{"compound": "Re2Os5B4", "space_group": "R-3m", "method": "r2SCAN", "Young's modulus [GPa]": 606}
{"compound": "monoclinic K₂Ti₆O₁₂S", "space_group": "C2/m", "method": "r2SCAN+rVV10", "Young's modulus [GPa]": 85}
{"compound": "orthorhombic MnBeSi", "space_group": "Imm2", "method": "r2SCAN", "Young's modulus [GPa]": 269}
{"compound": "LuScIr6B4", "space_group": "P6/mmm", "method": "r2SCAN", "Young's modulus [GPa]": 351}
{"compound": "V2CrB6", "space_group": "P6/mmm", "method": "r2SCAN", "Young's modulus [GPa]": 549}